Simulation summary

DFT (LDA) run on HfAg3 [P4/nmm] finished: density of states within about 0.2 eV of the Fermi level = 0.453 states/eV per atom